First-principles data

HfGeTi2O8 (P2), +2.4% biaxial (001) strain at constant perpendicular cell length; r²SCAN; average distance from each atom to its closest neighbor: 1.953 Å; shortest Ge–neighbor distance in the first coordination shell: 1.906 Å; first-shell Ge bond distance (max.): 1.961 Å
ordered PbSe0.5Te0.5 (R-3m); GGA-PBEsol (remark: doubtful: it includes the strain energy of another functional's geometry); E_form: -0.47 eV per atom
ordered Mg0.5Zn0.5O (P3m1); RPBE; volume: 12.7 A^3/atom
SrSc2TiO6 (P4/mmm); GGA-PBEsol; E_form: -2.61 eV per atom
YSc6InN8 (Cmmm), +3% biaxial strain in the (001) plane; GGA-PBE; volume: 12.7 A^3/atom
wurtzite cadmium(II) selenide (P63mc), under uniaxial strain of -2% in the [0001] direction; GGA-PBE; strain energy: 2.064 meV per atom; σ (uniaxial, tension positive): -1.079 GPa
NiMnAs2 (P-3m1); GGA-PBE (remark: not the ground state); electronic DOS in a window of about ±0.2 eV centered on the Fermi energy: 0.582 states/eV per atom; mean carrier speed at the Fermi energy: 4.757 10⁵ m/s; spin polarization near the Fermi level: -22.53 %; largest atomic spin magnetic moment: 2.558 μ_B
titanium monoaluminide (TiAl) (P4/nmm); optB86b-vdW; theoretical VBM–CBM gap: 0.00 eV; vs observed: TiAl (phase not stated): band gap 0 eV (metallic, no gap)
TaVWN3 (Amm2), -1.2% uniaxial strain along [001]; r²SCAN; first-shell Ta bond distance (max.): 2.193 Å; strain averaged over the two transverse directions: 0.258 %
ordered In0.8Ga0.2P0.4As0.6 (R3m), biaxially strained by +0.5% in the (11-20) plane; MACE-MPA-0 (machine-learned potential); strain energy: 0.446 meV per atom; avg. in-plane stress (+ = tension): 0.522 GPa
Pt3NiSi4 (Pm), +3% biaxial strain in the (001) plane, other dimensions held; GGA-PBE; electronic DOS in a window of about ±0.2 eV centered on the Fermi energy: 0.288 states/eV per atom; strain energy: 28.50 meV per atom; avg. in-plane stress (+ = tension): 9.666 GPa
TiPtSi (F-43m), -1.6% biaxial strain in the (001) plane; r²SCAN; volume: 16.6 A^3/atom